Simulation summary

compound	space group	system	method	result
HfSeTe	P3m1, No. 156	neutral missing selenium atom (site 3 of 3), relative to the pure elements, supercell of 36 atoms	PBE+D3(BJ)	formation enthalpy 4.1 eV
SnMoS4	Cm, No. 8	atomically thin sheet, 2 ML	PBE+D3(BJ)	density of electronic states g(E) within roughly 0.2 eV on either side of the Fermi level 0.335 states/eV per atom
AuGa2	-	(111) film, about 7 Å thick, with Al for the outermost Ga	DFT (PBE)	mean nearest-neighbour (NN) spacing 2.624 Å; thickness between the outermost atoms 4.771 Å; distance from a substituent to the closest unsubstituted atom of the slab 2.596 Å
WSSe	P-3m1, No. 164	atomically thin sheet, 2 ML	PBE+D3(BJ)	average electron effective mass 0.58 m0
SnF2 (tin difluoride)	P41212, No. 92	(001) surface, 8.5 Å thick film	SevenNet-0 (machine-learned potential)	surface energy per unit area 0.0 J m-2
TiSi (titanium monosilicide)	Cmmm, No. 65	(010) surface, 10.3 Å thick film	DFT (r2SCAN)	density of electronic states g(E) within roughly 0.2 eV on either side of the Fermi level 0.676 states/eV per atom
(100)-oriented Pb6S3SeTe2 surface	C2/m, No. 12	6.6 Å thick film	DFT (PBE)	work function Φ 4.2 eV
Mg3ZnO4	Pm	-	PBE+D3(BJ)	calculated width of the largest electronic gap close to E_F 2.683 eV; calculated energy separation between the highest filled and lowest empty states 2.683 eV
LaMn2Si2	I4/mmm, No. 139	-	DFT (PBE)	formation energy -0.5 eV/atom
Sr4H7F	P-43m, No. 215	-	DFT (r2SCAN)	average electron effective mass 0.58 m0
MoSeTe	Pm, No. 6	antimony-for-molybdenum substitution (next to 2 Mo, 2 Se and 4 Te), dopant: Sb, 25%	DFT (PBE)	density of electronic states g(E) within roughly 0.4 eV on either side of the Fermi level 0.474 states/eV per atom
(100)-oriented Ga4AlP5 surface	Imm2, No. 44	3.9 Å thick film	DFT (PBEsol)	ionization potential 5.7 eV
ZnHfO3	R3c, No. 161	-	DFT (PBE)	formation energy -2.7 eV/atom
IrPt2NiAl4	Pmm2, No. 25	cadmium-for-aluminum substitution (next to 6 Al, 2 Ir and 6 Pt), dopant: Cd, 25%	DFT (PBEsol)	density of electronic states g(E) within roughly 0.4 eV on either side of the Fermi level 0.349 states/eV per atom
SnGe5Si2	P3m1, No. 156	-	DFT (r2SCAN)	density of electronic states g(E) within roughly 0.4 eV on either side of the Fermi level 0.066 states/eV per atom
HgTe (mercury(II) telluride)	-	(110)-oriented film, around 7 Å in thickness	DFT (PBE)	conduction band minimum below the vacuum level 4.3 eV